Computed values

With PW6B95-D3(BJ)//ωB97X-D3(BJ), we obtain for the gas-phase ligand exchange Ir(acac)(cod) + AlCl3 → Ir(cod)Cl + Al(acac)Cl2 (acac: acetylacetonate, cod: 1,5-cyclooctadiene) (remark: not checked against measurements; a lower saddle may exist) an enthalpy change at 298 K from the separated reactants to the singlet activated complex of step 2 of 2 of -144.0 kJ mol⁻¹. Calculations on a Sb interstitial defect (Sb_i) in AlV2C [P63/mmc] with r2SCAN (remark: not checked against measurements; it pushes an atom of Al off its site) yield an E_sol(Sb) vs. bulk Sb of 4.49 eV. With HSE06, we obtain for the Sr-Ta pair (Sr_Hf–Ta_Hf) in HfO2 [Pca21] (charge 0, spin 1/2, about C1 symmetry, nucleus: O with 3 Hf at 2.03 to 2.14 Å, 4.55 Å from the atom with the most spin) (remark: this charge is never the stable one; the electron may be partly the host's own) a ¹⁷O HFC principal value Aii (lowest in magnitude) of 0.14 MHz, a principal component of A(¹⁷O) with the second-largest magnitude of 0.23 MHz, an oxygen-17 hyperfine interaction tensor eigenvalue farthest from zero of -8.05 MHz and a core correction A1c to the ¹⁷O Fermi-contact hyperfine coupling of 2.21 MHz. With r2SCAN, we obtain for Cr at the Σ5 (001) twist grain boundary in bcc Mo (one solute atom per 0.99 nm²) (remark: not checked against measurements) an E_seg^FS (substitutional site in bulk Mo → most stable site on either fracture surface, negative = bound) of -0.24 eV. With r2SCAN, we obtain for an O atom (bonded to 1 Ga and 2 Zn; 3.47 Å from the defect) at interstitial H (charge -1; as a hydroxyl; nearest metals Ga at 2.5 Å, Ga at 2.8 Å, Ga at 2.8 Å, Ga at 2.8 Å and Zn at 3.2 Å) in a-Ga-Zn-O (cation ratio Ga:Zn = 5:1) (remark: not checked against measurements; a learned potential made the glass; metals trap two of the electrons; without the cell's charged background, about 0.2 eV higher per unit of positive charge; with the core hole its sign may differ) an O 1s XPS binding energy shift (initial-state approximation) referenced to the mean of all O sites in the defect-free film of -0.18 eV and a defect-induced initial-state shift in the O 1s binding energy of the same atom of 0.10 eV. Calculations on gaseous LaCl3(py) (name: trichloro(pyridine)lanthanum) with ωB97M-V//ωB97X-D3(BJ) yield a Cl 3p AO contribution to the ionized MO (vertical ionization) of 96 % and a root-mean-square orbital radius r_rms of the electron removed by vertical ionization of 2.7 Å. With HSE06 on r²SCAN+rVV10 geometries, we obtain for 2H-MoSe2 (P63/mmc) with Te on 6.25% of the Se sites (2.0×10²¹ cm⁻³) (bulk layered crystal, periodic array of neutral dopants, at the undoped r2SCAN+rVV10 lattice, no spin-orbit coupling) (remark: this method missed its lab check) a theoretical shift in bandgap energy from the undoped to the doped crystal (host-like band edges) of -0.065 eV. Calculations on Al(CH3O)(CH3)Cl + CH3OH → Al(CH3O)2Cl + CH4 (gas-phase protonolysis) with r²SCAN-D4//ωB97X-D3(BJ) (remark: the same calculation in ωB97M-V missed its lab check on activation energies) yield a ΔH‡(298 K) relative to separated reactants on the singlet surface of -32.1 kJ mol⁻¹. Calculations on the reaction SiH3N(CH3)2* → SiH2N(CH3)2* + H* on Si-terminated Mo3Si(110) precovered with 3.0 CO per nm² (1.35 nm² cell) with harmonic transition-state theory on optB88-vdW//rev-vdW-DF2 (remark: the same calculation in rev-vdW-DF2 missed its lab check on clean surfaces' barriers; may be too fast, as any rise to the separated fragments isn't counted) yield a log10(kf/s⁻¹) at 200 °C of 12.4, a log10(kf/s⁻¹) at 300 °C of 12.6, a log10(kf/s⁻¹) at 400 °C of 12.7 and a log10 of the reactive sticking probability at 300 °C, assuming no blocking by the layer of 0.0. With r²SCAN+rVV10 on rescaled rev-vdW-DF2 geometries, we obtain for the CoSi(100) slab with one Nb atom substituted at the Co site 0.9 Å below its Co/Si-terminated surface (remark: the same calculation in rev-vdW-DF2 missed its lab check on pure metals; the slab may have a lower magnetic state) an E_seg (vs. equivalent site 4.3 Å deep, negative when this site is preferred) of -2.05 eV. Calculations on Co diffusing by the vacancy mechanism in Pd2Si [P-62m] (substitutional on the Pd site, paired with V_Pd) with r2SCAN yield a Bader charge on Co in the most stable configuration of -0.25 e, a Co magnetic moment in the lowest-energy configuration of 0 μB, a ΔV_rel (ground state) of -11.1 Å^3, a d_min(Co-Si) in the lowest-energy configuration of 2.27 Å and a d_min(Co-Pd) in the lowest-energy configuration of 2.75 Å. Calculations on (Ga, Li)-codoped rock-salt MgO (1 Ga and 1 Li replacing Mg, 16 formula units) (zero-stress geometry in I4/mmm, lowest-energy atomic arrangement found, axes chosen so that apc ≤ bpc ≤ cpc) with PBEsol on r²SCAN+rVV10 geometries (remark: not checked against measurements) yield an average Born effective charge of Ga along the a axis of 3.03 e, a mean Ga BEC along b of 3.03 e, a mean Z*cc(Ga) of 2.87 e, an average Born effective charge of O along the a axis of -1.98 e, a mean O BEC along b of -1.98 e and a mean Z*cc(O) of -1.97 e. With RPBE//rev-vdW-DF2, we obtain for BH2OC(CH3)(CHC(CH3)(O)) on Ir(100) (remark: the same calculation in rev-vdW-DF2 missed its lab check; a bond is so stretched that an adsorbate may be little more than its pieces; a lower, chelated state may have been missed; some starts fell apart, so it may be short-lived) an energy of adsorption (negative = exothermic) of -0.35 eV and an energy of formation from BH3(g), H2O(g), CH4(g) and H2(g) of 4.30 eV. Calculations on hexagonal SiC (4H, P6₃mc) with 3.0×10²¹ Se atoms/cm³ occupying 6.25% of the C positions (ordered array of neutral impurities on hexagonal (h) sites, 4 nearest-neighbor Si, pure host's r2SCAN lattice, local symmetry 3m, spin-orbit coupling neglected) with TASK on r²SCAN geometries (remark: not checked against measurements; the structure may be peculiar to so small a cell; another form is close in energy, and other methods may prefer it) yield a ΔE on doping of the lowest split VBM level of -0.490 eV, a Bloch spectral weight of the lowest level of the split VBM of 26 %, a doping-induced shift of the second-lowest VBM-derived level of 0.179 eV and a Bloch spectral weight of the second level of the split VBM in order of increasing energy of 70 %. Calculations on a Ga atom (neighbours O at 1.81, 1.84 and 1.90 Å; H at 1.66 Å; nearest metal In at 3.06 Å; 1.66 Å from the defect) at an O vacancy holding two H (charge +2; as one H on metal and a hydroxyl; the missing O was bonded to 2 In and 2 Ga; nearest metals Ga at 1.9 Å, In at 2.2 Å, In at 2.3 Å, Ga at 3.3 Å and Ga at 3.5 Å) in a-In-Ga-O (cation ratio In:Ga = 2:1) with r2SCAN (remark: not checked against measurements; a learned potential made the glass; without the cell's charged background, about 0.2 eV higher per unit of positive charge; with the core hole its sign may differ) yield a Ga 1s XPS binding energy shift (initial-state approximation) referenced to the mean of all Ga sites in the defect-free film of 0.42 eV and a defect-induced initial-state shift in the Ga 1s binding energy of the same atom of 0.47 eV. Calculations on one In atom on a suspended 1H-MoS2 monolayer having a single upper-face S vacancy, with 2% biaxial tensile strain with HSE06+rVV10 on r²SCAN+rVV10 geometries (remark: the same calculation in r2SCAN+rVV10 missed its lab check) yield an adsorption energy at the most stable site, relative to the isolated atom (positive = bound) of 3.01 eV and an energy at the most stable site relative to an adatom on the pristine sheet of -1.17 eV. Calculations on one impact of a neutral 5 eV F atom on reconstructed amorphous SiO2 with F (normally incident, aimed 0.56 Å from F at depth 1.4 Å and 0.92 Å from Si at depth 2.3 Å, substrate temperature 0 K, depths relative to the highest substrate atom, negative above it) with r²SCAN molecular dynamics (remark: one trajectory, not a mean; a learned potential made the glass) yield a net potential-energy increase ΔEp after 1.3 fs of -0.03 eV, a net potential-energy increase ΔEp after 10.1 fs of -0.07 eV, a net potential-energy increase ΔEp after 19 fs of 0.91 eV, a net potential-energy increase ΔEp after 23.7 fs of 2.27 eV, a net potential-energy increase ΔEp after 37.5 fs of 0.82 eV and a net potential-energy increase ΔEp after 58.8 fs of 1.86 eV. With r²SCAN-D4//ωB97X-D3(BJ), we obtain for ScBr3 + CH3C(O)OH → Sc(CH3C(O)O)Br2 + HBr (protonolysis, gas phase) (remark: the same calculation in ωB97M-V missed its lab check on transition metals' reaction enthalpies) a ΔH_rxn at 298 K of -70.2 kJ mol⁻¹. With r²SCAN with half a core hole, we obtain for an O atom (of a hydroxyl; neighbours Zn at 1.94 Å (which has 4 O), In at 2.06 Å (6 O); H at 0.999 Å; 1.0 Å from the defect) at interstitial H (charge +1; as a hydroxyl; nearest metals Zn at 2.3 Å, Zn at 2.5 Å, In at 2.6 Å, In at 2.9 Å and Zn at 2.9 Å) in amorphous In-Zn oxide (In:Zn = 1:3) (1 eV broadening, energy scale calibrated to ZnO's measured peak) (remark: not checked against measurements; a learned potential made the glass; includes a lasting rearrangement of the glass) a σ_abs at the only O K-edge peak of 1.39 Mb. Calculations on the Mg-F pair (Mg_Zn–F_i) in ZnGaInO4 [P2/m] (ordered cations, spin moment of 1 μB in the 0 charge state and 0 μB in the -1 charge state) with DD-r²SCAN (remark: the same atoms are lower as another defect; such values missed their lab check) yield a reorganization energy in charge state 0, from the optimized geometry of charge state -1 of 1.22 eV, a S (q = 0, from the q = -1 geometry) of 49, an effective phonon energy at charge 0, 0/-1 configuration coordinate of 21 meV, a reorganization energy in charge state -1, from the optimized geometry of charge state 0 of 1.89 eV, a S (q = -1, from the q = 0 geometry) of 52 and an effective phonon energy at charge -1, 0/-1 configuration coordinate of 34 meV. Calculations on the reaction In(CH3)3(g) → In(CH3)2* + CH3* (dissociative adsorption; In(CH3)2 goes to the As atom and CH3 to the Ga atom) at two bonded surface atoms (bare Ga and bare As) on clean GaAs(110) (1.35 nm² cell) with r²SCAN+rVV10 (remark: not checked against measurements) yield an adsorption energy before reaction, E(adsorbed) − E(separated) of -1.16 eV and an energy change on going from the separated reactants to the product of -1.81 eV. With r²SCAN on r²SCAN+rVV10 geometries, we obtain for a surface Cu atom (bonded to O; 1.1 Å below the adsorbate-free surface's top heavy atom; one of 4 alike) beside reacted SiHMe3 (split into C3H9Si (on O) and OH (with O from the slab, with no bond to the surface)) on bare (111) face of Cu2O (coverage = 0.81/nm2) (remark: another termination may be more stable; the surface is metastable, as it has a lower form; includes a rearrangement of the slab; other products may be lower) a Bader charge on Cu in the ground state of 0.25 e, a net Bader charge of the core-ionized copper atom, core-hole charge included of 0.77 e and a peak-to-peak variation of the initial-state copper 2p3/2 shift among like atoms of 0.11 eV. With r2SCAN, we obtain for F at a vacancy trap site in V [Im-3m] (F coordinated by 5 V) (remark: run without spin, though r2SCAN would give the crystal moments) a lowest of the three local vibrational mode energies of F (host atoms fixed) of 39 meV, a F vibrational energy ħω (middle of three modes, frozen host lattice) of 39 meV and a highest vibrational mode energy ħω of F (host atoms fixed) of 45 meV. Calculations on an ordered monolayer of the thiol C6H6S (R-SH → RS* + H*, R = phenyl, H* on a surface anion) on bare tetragonal SrTiO3(001), SrO-ended with BEEF-vdW on rev-vdW-DF2 geometries (remark: this kind of calculation missed its lab check; at one density or more, protons moved, so the layer isn't quite the equation's product) yield a molecular areal density of lowest energy per molecule (candidates 2.2, 3.3 and 4.95) of 2.20 molecules/nm².